Calculated properties

Ti4CuBi2 (space group I4/mcm) was studied in r2SCAN+SOC, where its average DOS within approximately ±0.4 eV of the Fermi level equals 1.160 states/eV per atom.